DFT results

Within ωB97X-D3(BJ), gaseous WHF4⁺ (singlet, cation of: tetrafluorohydridotungsten) is found to have a largest F-W-H angle of 116 degrees.